We ran r2SCAN-L on CdMg5S5Se (P3m1) and found that its ΔEf is -1.42 eV per atom.